r2SCAN+U predicts that double perovskite La2NiIrO6 has a theoretical band-gap energy (incl. SOC) of 0.35 eV.
DFT-HSE06 predicts that K3Er2BiTe6 (C2/m, monoclinic) (remark: 4f levels left out) has a theoretical band-gap energy (incl. SOC) of 1.93 eV and a theoretical minimum direct band gap with spin-orbit coupling of 1.94 eV.
DFT-HSE06 gives SmBi3S6 (P21/m) (remark: 4f levels left out) a theoretical band-gap energy (incl. SOC) of 1.29 eV and a theoretical minimum direct band gap with spin-orbit coupling of 1.47 eV.
DFT-HSE06 gives Na3DyBi2Se6 (C2/m, monoclinic) (remark: 4f levels left out) a theoretical band-gap energy (incl. SOC) of 1.77 eV and a theoretical minimum direct band gap with spin-orbit coupling of 2.04 eV.